Calculated properties

| compound | symmetry | system | functional | remark | result |
|---|---|---|---|---|---|
| Zn-doped GaAs (F-43m, 6.25% of Ga sites substituted, 1.4×10²¹ cm⁻³) | - | neutral dopants arranged periodically, fixed undoped r2SCAN cell, without spin-orbit interaction | r2SCAN | not checked against measurements | calculated forbidden energy gap of the dopant-free host 0.925 eV |
| a-MoO3 with 4.1 OH/nm² (Mo native oxide model) | - | tetraisopropoxohafnium adsorbed, cell footprint 1.46 nm² | HSE06-D3(BJ)//r2SCAN+rVV10 | not checked against measurements; includes a rearrangement of the surface; one patch of a glass that a learned potential made | E_ads of the molecule (negative = bound) -1.85 eV |
| AlN2Ti | I41/amd | ruthenium diffusing by the vacancy mechanism, ordered compound, not a random alloy, X_N–V_N pair (X = migrating atom) | PBEsol on r2SCAN geometries | the same calculation in r2SCAN missed its lab check; a lower path may be missing; diffusion in real samples may be far faster | Ea for diffusion, equilibrium cv, vs. N2 6.16 eV |
| ordered In0.125Al0.875N | Cm | K_Al defect, chemically ordered alloy, 2a site, 4 N neighbors, mean bond length 1.91 Å | r2SCAN with HSE06 band edges | a lower state may be missing; a further charge may be stable | max. stable charge state q 0.00 e; lowest thermodynamically stable charge state -2 e |
| copper (Cu) | Fm-3m | substitutional-interstitial Zr-O pair (Zr on the Cu site), 108-atom host supercell | r2SCAN | not checked against measurements; only an order of magnitude, with no vibrational entropy | equilibrium log₁₀[c_pair/(c1 c2)] in dilute solution at 100 °C (c1 and c2 for unpaired atoms, all concentrations per host atom) 16.4; equilibrium log₁₀[c_pair/(c1 c2)] in dilute solution at 400 °C (c1 and c2 for unpaired atoms, all concentrations per host atom) 9.5 |
| elementary step cyclo[CH(O)CH2CH2CHCHCH]* → cyclo[CH(O)CH2CHCHCHCH]* + H* on the Rh(111) surface | - | - | rev-vdW-DF2 | this method missed its lab check | forward barrier Ea,fwd, referenced to the adsorbed reactant 0.50 eV |
| bare TiN(100) slab | - | reaction MoF6 → MoF6* (between the inhibitors) at a full inhibitor layer of bis(dimethylamino)dimethylsilane (bound by SiMe2(NMe2)2 → SiC4H12N* + C2H6N*; 1.1 per nm²), less one molecule per cell,, cell footprint 1.78 nm² | rev-vdW-DF2//r2SCAN+rVV10 | not checked against measurements; a lower path may exist; the top may be a constrained point on the way into the layer | ΔE‡ relative to the separated reactants -1.47 eV; activation energy from the adsorbed state 3.02 eV |
| amorphous Al2O3 with 7.2 OH/nm² | - | reaction PH2(tBu) → C4H10P* + H* (by P-H scission, with the H going to the surface's O; PH2(tBu) = (tert-butyl)phosphine), 10 Pa gas pressure, 1.11 nm² cell | transition-state theory on HSE06-D3(BJ)//r2SCAN+rVV10 | r2SCAN+rVV10 missed its lab check on sticking probabilities; a lower path may exist; one patch of a glass that a learned potential made; the product can fall back, so it assumes a further step that takes 1 s; the slab has a lower form | log10 of net reaction events per site per second at 150 °C, disregarding competing reactions -16.2; log10 of net reaction events per site per second at 250 °C, disregarding competing reactions -15.7; log10 of net reaction events per site per second at 350 °C, disregarding competing reactions -15.3; log10 of net reaction events per site per second at 450 °C, disregarding competing reactions -15.0 |
| Ag substituting for Si at the (110) twin boundary in MnP-type NiSi | - | substituting for Si 1.0 Å from the boundary plane, one solute atom per 0.68 nm² | r2SCAN | not checked against measurements | solute segregation energy, referenced to a substitutional site in bulk NiSi (negative values favour segregation) 0.15 eV |
| Al3Ni5 | Cmmm | substitutional Al on the Ni sublattice paired with a single Ni vacancy, with b the longer of the a and b axes | r2SCAN | not checked against measurements; a lower path may exist | activation volume of migration along the b axis 4.1 Å^3; Vineyard attempt frequency along b 20 THz; magnitude of the imaginary frequency at the saddle point along b 3.9 THz |
| iPrOH adsorbed on Co(0001), with a full layer of H in fcc hollows | - | molecular adsorption, coverage 1.19 nm⁻² | rev-vdW-DF2 | not checked against measurements | adsorption energy, negative when adsorption is favourable -0.33 eV |
| amorphous oxide with a metal composition of In:Ga:Zn = 4:2:3 | - | Zn atom (bonded to 3 O and 1 H; to 4 O without the defect; 2.04 Å from the defect) at an O vacancy holding one H (charge -1; as H on metal; the missing O was bonded to 1 In, 1 Ga and 2 Zn; nearest metals Ga at 1.7 Å, Zn at 2.1 Å, In at 2.5 Å, Zn at 2.9 Å and Zn at 3.5 Å) | LAK on r2SCAN geometries | such values missed their lab check; a learned potential made the glass; it may ionize in a larger cell; metals trap two of the electrons, and in HSE06 such forms are almost never as stable as charge +1 | C_Q(⁶⁷Zn) -40.9 MHz |
| beta-silicon nitride | P63/m | Zn_i defect, +2 charge state, 1 × 10²⁰ defects per cm³, excluding scattering by free carriers, isotropic average | PBEsol (partly with r2SCAN force constants) + T-matrix and Boltzmann transport | the same calculation in r2SCAN missed its lab check on dopants that give free carriers; the defect's scattering is probably a little low; this method makes the pure crystal's conductivity far too high; rough, as an atom is too loosely held to be harmonic | phonon thermal conductivity at 300 K including only the defect's force-constant perturbation and not its mass 121 W m⁻¹ K⁻¹ |
| gas-phase reaction HCl + Si(OCH3)(OSiH3)3 → Si(OH)(OSiH3)3 + CH3Cl | - | second reactant: a molecular model of a methoxy group; surface modeled: silica | transition-state theory with Eckart tunneling on ωB97M-V//ωB97X-D3(BJ) | not checked against measurements | log10 rate constant (cm3 molecule-1 s-1, 100 °C, high-P limit) -46.2; log10 rate constant (cm3 molecule-1 s-1, 200 °C, high-P limit) -39.4; log10 rate constant (cm3 molecule-1 s-1, 300 °C, high-P limit) -34.8; log10 rate constant (cm3 molecule-1 s-1, 400 °C, high-P limit) -31.6 |
| hydroxylated m-HfO2(-111) with terminal and bridging OH coverages of 2.3 and 2.3 nm⁻² | - | surface Hf atom (bonded to 5 O; 1.6 Å below the adsorbate-free surface's top heavy atom) beside the adsorbed product of the step O-H* + (O)2Hf(NEtMe)2* → (O)3Hf(NEtMe)* + HNEtMe (earlier: Hf(NEtMe)4 binds at O-H and loses NEtMe as HNEtMe, then the grafted group loses NEtMe as HNEtMe to another O-H), surface coverage 0.76 nm⁻² | r2SCAN ΔSCF on r2SCAN+rVV10 geometries | its lab check passed, but had no case like this; the product may have lower forms; less sure for a transition metal in a compound | binding energy offset of the hafnium 4f7/2 photoemission peak from the substrate's own peak 0.01 eV; initial-state component of the Hf 4f7/2 binding energy shift with respect to the substrate line -0.16 eV; screening component of the substrate-referenced hafnium 4f7/2 binding-energy shift 0.17 eV |
| α-cristobalite SiO2(101) with 4.9 Cl per nm² | - | reaction HfCl4 → HfCl3* + Cl* (opening one of the surface's Si-O bonds), 1.63 nm² cell, gas at 10 Pa | transition-state theory on rev-vdW-DF2//r2SCAN+rVV10 | this method missed its lab check on sticking probabilities | activation energy of the reaction from the adsorbed state, from the local Arrhenius slope at 250 °C 2.43 eV; common logarithm of the forward reaction rate coefficient (per second, from the adsorbed state) at 250 °C -11.8; log10 of the backward rate constant (s⁻¹) at 250 °C 7.0; base-10 logarithm of the per-site forward rate in s⁻¹ at 250 °C, assuming no reverse reaction -22.5 |
| amorphous In-Ga-Zn oxide (In:Ga:Zn = 1:4:1) | - | In atom (with a share of the trapped electrons; neighbours O at 2.03, 2.21, 2.52 and 2.55 Å; nearest metal Ga at 2.59 Å; 2.82 Å from the defect) at an O vacancy holding one H (charge -1; as H on metal; the missing O was bonded to 3 Ga; nearest metals Ga at 1.8 Å, Ga at 2.0 Å, Ga at 2.3 Å, In at 2.8 Å and Ga at 2.9 Å) | r2SCAN | such values missed their lab check, which had only other elements; a learned potential made the glass; metals trap two of the electrons, and in HSE06 such forms are almost never as stable as charge +1; includes a lasting rearrangement of the glass | ¹¹⁵In nuclear quadrupole coupling constant (C_Q) -511 MHz; quadrupolar asymmetry 0.78 |
| the gas-phase ion-pair formation e⁻ + Mg(NH2)(OtBu) → Mg(OtBu)⁺ (rearranged) + NH2⁻ + e⁻ | - | - | ωB97M-V//ωB97X-D3(BJ) | not checked against measurements | thermodynamic threshold (T = 0 K) 9.94 eV |
| a shorted capacitor of polar (Pca21) ZrO2 (111) between Mo-ended MoN(0001) electrodes | - | 6 cation planes thick, NiAs-type MoN strained to fit the film, abrupt single-domain model, polarization counted from cubic fluorite | PBEsol on r2SCAN+rVV10 geometries | not checked against measurements; the film became distorted at an interface | normal component of the electric field within the film (negative if directed against the polarisation) -1.3 MV/cm |
| the reaction CH3CO* → CH2CO* + H* on Mo(110) | - | - | harmonic transition-state theory on rev-vdW-DF2 | this method missed its lab check on barriers | log10(kf/s⁻¹) at 200 °C 9.1; log10(kf/s⁻¹) at 300 °C 9.6; log10(kf/s⁻¹) at 400 °C 10.0; 300 °C reverse rate constant per site at unit coverages, log10(k/s⁻¹) 7.3 |
| amorphous oxide with a metal composition of In:Ga:Zn = 1:1:4 | - | O atom (bonded to 1 In and 3 Zn; 3.97 Å from the defect) at an O vacancy holding one H (charge +1; as H on metal; the missing O was bonded to 1 Ga and 3 Zn; nearest metals Ga at 1.7 Å, Zn at 1.9 Å, Zn at 2.5 Å, Zn at 2.6 Å and Zn at 3.2 Å) | HSE06 on r2SCAN geometries | such values missed their lab check; a learned potential made the glass; includes a lasting rearrangement of the glass | NQCC C_Q for ¹⁷O 1.90 MHz |
| an extra Ga atom in amorphous Si4O5N2 | - | Fermi level at mid-gap | r2SCAN | not checked against measurements; a learned potential made the glass; the cell was lower at charge 0, which isn't counted | most stable charge state 1 e |
| vacancy-compensated Y-doped Pca2₁ HfO2, Y on 6.25% of cation sites and vacancies on 1.56% of O sites | - | biaxially strained (-3%) (001) film, one Hf30Y2O63 special quasi-random supercell, monodomain state, direction 1 the long axis and direction 3 the polar axis, with P measured from fluorite | LDA | not checked against measurements; functionals disagree widely | effective thin-film piezoelectric coefficient d33,f (substrate-clamped, along the surface normal) -1.58 pm/V |
| H2O adsorbed on bare monoclinic ZrO2(001) | - | coverage 0.93 per nm², intact | ωB97M-V//r2SCAN+rVV10 | the surface is metastable, as it has a lower form; at best metastable, as a reacted form is lower in r2SCAN+rVV10 | adsorption energy, negative when adsorption is favourable -1.53 eV |